formula; space group; system; theory; remark; principal ¹¹⁵In hyperfine coupling constant of smallest magnitude [MHz]; A(¹¹⁵In) principal value (second largest in magnitude) [MHz]; principal ¹¹⁵In hyperfine coupling constant of largest magnitude [MHz]
cubic In2O3; -; Co incorporated on the In sublattice (Co_In), charge -1, spin 3/2, on the In site with 6 O at a mean 2.19 Å, about C2 symmetry, nucleus: In with 6 O at 2.16 to 2.21 Å, 3.78 Å from the atom with the most spin, mean of 2 alike; DFT-HSE06; "rough, as it's sensitive to the k-mesh; the isotropic part lacks core polarization"; 7.42; 7.71; 9.22
InGaZnO4; P2/m; N interstitial (N_i), Ga and Zn ordered in rows, charge 0, spin 1/2, about Cs symmetry, nucleus: In with 5 O at 2.16 to 2.19 Å and 1 N at 2.18 Å, 2.18 Å from the atom with the most spin; DFT-HSE06; the isotropic part lacks core polarization; -131; -136; -145